Computed values

crystal; symmetry; case; functional; result
orthorhombic Ba2LaCu3O7; -; under biaxial strain of -1.5% in the (001) plane; PET-OMAD-S (machine-learned potential); "strain energy per atom 4.910 meV atom⁻¹; avg. in-plane stress (+ = tension) -3.978 GPa"
Ga2AlSb3; Pm; +2% axial strain along [001] at fixed cross-section; PET-OMat-S (machine-learned potential); "strain energy per atom 3.479 meV atom⁻¹; longitudinal stress in uniaxial tension (+) or compression (−) 1.795 GPa"
CuInAsCl; I212121; +2% biaxial strain parallel to (100), zero out-of-plane strain; LDA; "strain energy per atom 5.729 meV atom⁻¹; avg. in-plane stress (+ = tension) 1.855 GPa"
CuAlI4; -; isolated sheet, both in-plane lattice constants changed by +0.5%; PBE+D3(BJ); "strain energy per atom 0.208 meV atom⁻¹; average in-plane stress σ_2D (+ tensile, − compressive) 0.235 N/m"